With DFT-r2SCAN, we obtain for a ZrSi2-type HfSi2(100) slab (9.1 Å slab) (remark: doubtful: it includes the strain energy of another functional's geometry) a surface energy per unit area of 2.05 J m⁻².

Calculations on a Ga2AlP3(11-20) slab (P3m1) (5.7 Å slab) with DFT-PBE (remark: doubtful: it includes the strain energy of another functional's geometry) yield a surface energy per unit area of 0.88 J m⁻².